Computed values

## Mg4PbSiO8 in No. 156
r²SCAN results
remark: doubtful
hole eff. mass (directional harmonic avg.): 4.763 m_0

## RuRh3Al4 in No. 123
HSE06 results
electronic density of states near the Fermi level (within about 0.2 eV): 0.141 states/eV per atom
Voigt–Reuss–Hill shear modulus: 129.7 GPa
Hill-averaged Young's modulus: 325.1 GPa
C11: 402.8 GPa
C12: 134.2 GPa
C13: 121.2 GPa